Simulation summary

rocksalt CsCl (001) (#225), 3.4 Å thick layer by HSE06@PBE -> theoretical band-gap energy 5.61 eV [expt.: bulk CsCl (Pm-3m): band gap 8.3 eV]
Al2InGa3Sb6 (10-10) (#157), 19.7 Å thick layer by PW91 -> theoretical band-gap energy 0.61 eV
RbBr, (001) surface slab, thickness ≈ 10 Å, Cs substituted for the outermost Rb by hybrid DFT (HSE06) -> theoretical band-gap energy 5.27 eV
ZrCS (010) (#12), 3.6 Å thick layer by DFT (PBE) -> theoretical band-gap energy 0.00 eV
ordered HfSnSe1.5S0.5Te2, isolated sheet by DFT (PBEsol) -> theoretical band-gap energy 0.00 eV
PbO (Pmn21), sheet, 2 layers by PBE+D3(BJ) -> theoretical band-gap energy 2.08 eV [expt.: bulk PbO (α-PbO litharge, tetragonal, P4/nmm): band gap 1.92 eV]
Fe3PtNi2 (100) (#65), 3.7 Å thick layer by DFT-LDA -> theoretical band-gap energy 0.00 eV
PbGe9 (Cm) by DFT (r2SCAN) -> theoretical band-gap energy 0.00 eV
CaZnCu4 (Cmmm) by DFT (r2SCAN) -> theoretical band-gap energy 0.00 eV
InAl2P2As (#156) by DFT (r2SCAN) -> theoretical band-gap energy 1.69 eV
ordered In0.5Ga0.5P0.5As0.5 (11-20) (#156), 8.1 Å thick layer by HSEsol -> theoretical band-gap energy 2.12 eV
ordered Mg0.75Zn0.25O (11-20) (#166), 4.5 Å thick layer by DFT (r2SCAN) -> theoretical band-gap energy 1.16 eV